Calculated properties

Within PBEsol on r2SCAN+rVV10 geometries, a free-standing (001) film of 4 cation layers cut from polar orthorhombic (Pca21) HfO2 (polar axis c, with 2 H2O taken up on each face and 1 × (H⁺ taken off on the positive face and H⁺ added on the negative face) per 26 Å² cell) (remark: not checked against measurements) is found to have a surface energy (mean of both faces, relative to the crystal and free H2O at 0 K) of -0.29 J/m2, an energy relative to the bulk monoclinic (P21/c) phase and free H2O at 0 K of -59.4 meV per cation and an energy of the crystal that it was cut from relative to the bulk monoclinic (P21/c) phase of 60.0 meV per cation. a vacuum-separated Hf<sub>0.5</sub>Zr<sub>0.5</sub>O<sub>2</sub> (010) slab containing 6 cation layers and constructed from the monoclinic structure (space group P21/c) (clean slab, biaxial strain ε = -3%, Hf planes alternating with Zr planes) was studied in r2SCAN+rVV10 (remark: not checked against measurements), where its surface energy (mean of both faces, relative to the equally strained crystal) equals 1.73 J/m2, its energy relative to the bulk monoclinic (P21/c) phase without strain equals 499.6 meV per cation, its energy of the equally strained crystal that it was cut from relative to the bulk monoclinic (P21/c) phase without strain equals 51.2 meV per cation and its magnitude of the difference between its faces' vacuum levels equals 0.04 eV. a substrate-free ZrO<sub>2</sub> film 8 cation layers thick, cut parallel to the (201) plane of the antipolar Pbca crystal (H<sub>2</sub>O adsorbed on both surfaces at 3 per 75 Å² each, indexed to lattice parameters 10.1, 5.3 and 5.1 Å) was studied in one-shot HSE06 on r2SCAN+rVV10 orbitals and geometries (remark: the same calculation in r2SCAN+rVV10 missed its lab check), where its surface energy (mean of both faces, relative to the crystal and free H2O at 0 K) equals 0.49 J/m2 and its energy change from the bare film (per H2O taken up, negative if favorable) equals -1.497 eV.